Computed values

## CuAsSe (space group Pnma)
GGA-PBEsol results
ΔE_f: -0.11 eV/atom

## monoclinic Ir5 Ta1 (space group C2/m)
HSE results
ΔE_f: -0.45 eV/atom

## triclinic Ag1 H4 Li3 S2 Se2 (space group P1), 1 + 1 superlattice
GGA-PBEsol results
ΔE_f: -0.55 eV/atom

## orthorhombic Au2 Ba2 In1 (space group Immm)
MS-PBEl results
remark: doubtful: it includes the strain energy of another functional's geometry
ΔE_f: -0.66 eV/atom

## monoclinic Au2 Cd2 Cu2 Pd1 (space group Pm), 2 + 2 superlattice
GGA-PBEsol results
ΔE_f: -0.06 eV/atom

## rhombohedral C1 Se1 Y2 (space group R3m)
r²SCAN results
ΔE_f: -1.39 eV/atom

## monoclinic Co1 Ni1 Pd1 Pt3 Si6 (space group Pm)
MACE-MPA-0 (machine-learned potential) results
ΔE_f: -0.52 eV/atom

## CoNiInSb (space group Pmn21)
vdW-DF-C09 results
ΔE_f: 0.02 eV/atom

## hexagonal Ca1 Fe2 Ni3 (space group P6/mmm)
r²SCAN results
ΔE_f: -0.07 eV/atom

## orthorhombic ordered Ca3Sn0.5Ge0.5O (space group Pmma), 2 + 2 superlattice
vdW-DF-cx results
remark: doubtful: it includes the strain energy of another functional's geometry
ΔE_f: -1.84 eV/atom

## monoclinic K1 S1 Sb1 Te1 (space group P21/m)
r²SCAN results
remark: doubtful: it includes the strain energy of another functional's geometry
ΔE_f: -0.68 eV/atom

## trigonal Co1 Ni1 Si2 V2 (space group P-3m1), 2 + 2 superlattice
DFT-LDA results
remark: doubtful: it includes the strain energy of another functional's geometry
ΔE_f: -0.58 eV/atom

## GePoS (space group P21/m)
r²SCAN+rVV10 results
remark: doubtful: it includes the strain energy of another functional's geometry
ΔE_f: -0.02 eV/atom

## tetragonal Bi1 O1 Sb1 Sr4 (space group I4mm)
MACE-MPA-0 (machine-learned potential) results
ΔE_f: -1.57 eV/atom

## hexagonal Mo1 Ni3 (space group P63/mmc)
r²SCAN results
ΔE_f: 0.01 eV/atom

## Pt2Cu3Au3 (space group P2/m), 1 + 1 superlattice
r²SCAN results
ΔE_f: -0.09 eV/atom

## monoclinic ordered Ta3Al0.5Ga0.5 (space group C2/m), 2 + 2 superlattice
r²SCAN results
ΔE_f: -0.19 eV/atom

## orthorhombic Cu2 Hg1 S2 Sb1 Se2 (space group Fmm2), 1 + 1 superlattice
PET-MAD-S 1.6 (machine-learned potential) results
ΔE_f: -0.21 eV/atom

## MnCo3Ga2 (space group Cmmm)
r²SCAN results
remark: doubtful: it includes the strain energy of another functional's geometry
ΔE_f: -0.22 eV/atom

## hexagonal As1 Fr1 Zn1 (space group P-6m2)
r²SCAN-L results
ΔE_f: -0.49 eV/atom

## rhombohedral Cd2 N1 Sc1 (space group R-3m)
r²SCAN+D3(BJ) results
ΔE_f: 0.29 eV/atom

## UAsSe (space group P4/nmm)
BEEF-vdW results
remark: doubtful: it includes the strain energy of another functional's geometry
ΔE_f: -1.00 eV/atom

## NbMo2Al (space group P4/mmm)
HSE results
ΔE_f: -0.07 eV/atom

## tetragonal dichromium carbide (Cr2C) (space group I4/mcm)
DFT-LDA results
remark: doubtful: it includes the strain energy of another functional's geometry
ΔE_f: -0.02 eV/atom

## monoclinic O6 Sb2 U1 (space group C2/m)
vdW-DF-cx results
remark: doubtful: it includes the strain energy of another functional's geometry
ΔE_f: -2.22 eV/atom

## tetragonal Ag1 Cd1 Cu1 S4 Sn1 (space group I-4)
r²SCAN results
ΔE_f: -0.48 eV/atom